DFT results

According to r2SCAN, monoclinic Ca3Sr3GeO8 (C2/m, #12) has a CBM effective mass of 0.41 m0.

According to r2SCAN, NaBeP (P-6m2) has a CBM effective mass of 0.40 m0.

At the r2SCAN level, tetragonal AuCs2H5 (I4mm, #107) shows a CBM effective mass of 0.78 m0.

At the N12 level, monoclinic Li3H3As2 (Pm, #6) shows a CBM effective mass of 0.65 m0.

At the r2SCAN level, tetragonal SrSe3 (P-42_1m, #113) shows a CBM effective mass of 0.63 m0.

At the TASK level, monoclinic Bi3Al3Cd2ZnTe3 (Cm, #8) shows a CBM effective mass of 0.07 m0.

According to LDA, cubic RbCsTe (F-43m, #216) has a CBM effective mass of 0.29 m0.

According to r2SCAN, trigonal ZrSi4C5 (P3m1, #156) has a CBM effective mass of 0.70 m0.

According to HISS, monoclinic Al3GaAs2PSb (Pm, #6) has a CBM effective mass of 0.14 m0.

According to r2SCAN, trigonal Al2InP2As (P3m1, #156) has a CBM effective mass of 0.34 m0.

According to HLE16, GaSnO3 (P-31m) has a CBM effective mass of 0.27 m0.

According to PBEsol, Ba5SeS3Te (Cm) (remark: doubtful) has a CBM effective mass of 0.39 m0.

At the LDA level, tetragonal Pb2Mg2SeTe3 (P-4m2, #115) (remark: doubtful) shows a CBM effective mass of 0.62 m0.

According to LDA, orthorhombic yttrium niobate (YNbO4) (Cmmm, #65) has a CBM effective mass of 0.79 m0.

According to PBEsol+D3, tetragonal AlGaSrSe4 (P4/nbm, #125) has a CBM effective mass of 0.29 m0.

According to r2SCAN, tetragonal HfCdN2 (I-42d, #122) has a CBM effective mass of 0.47 m0.

At the LDA (VWN) level, SnGe2O6 (P-31m) shows a CBM effective mass of 0.20 m0.

According to PBEsol, triclinic AlBiCu2OSe3 (P1, #1) (remark: doubtful: it relaxed to a cell whose proportions differ from the given one's by over 8%) has a CBM effective mass of 0.30 m0.

At the r2SCAN+rVV10 level, orthorhombic NaKCs2OAt2 (Immm, #71) shows a CBM effective mass of 0.30 m0.

According to PBEsol+D3(BJ), rhombohedral Li2NaPBr6 (R-3, #148) has a CBM effective mass of 1.68 m0.

At the vdW-DF3-opt1 level, trigonal Cu2Mg2Ca3As4 (P-3m1, #164) (remark: doubtful: the gap is so narrow that the bands may be inverted) shows a CBM effective mass of 0.39 m0.

At the PBEsol level, trigonal PbCs2F6 (P-3m1, #164) shows a CBM effective mass of 0.97 m0.

At the PBEsol level, Ba2YAuO6 (Fm-3m) (remark: doubtful) shows a CBM effective mass of 0.48 m0.

At the r2SCAN level, ScAgSnS3 (Cmc21) shows a CBM effective mass of 0.55 m0.

According to HLE16, Ag2LuBiTe4 (P2/m) has a CBM effective mass of 0.19 m0.

According to TASK, monoclinic AlBi2O4F (C2/m, #12) has a CBM effective mass of 0.79 m0.

According to LDA, CaSnN2 (P4/nmm) has a CBM effective mass of 0.23 m0.

At the PBEsol level, tetragonal Pt4SeS3 (I-42m, #121) shows a CBM effective mass of 0.98 m0.

At the r2SCAN+D3(BJ)-ATM level, rhombohedral Zn4BeSe5 (R3m, #160) shows a CBM effective mass of 0.15 m0.

According to r2SCAN, rhombohedral Al3In5P8 (R3m, #160) (remark: doubtful) has a CBM effective mass of 0.40 m0.

At the mBEEF level, cubic AgNaS (F-43m, #216) shows a CBM effective mass of 0.17 m0.

At the r2SCAN level, orthorhombic V2Cs2Br5Cl (Amm2, #38) (remark: not the ground state; doubtful) shows a CBM effective mass of 2.00 m0.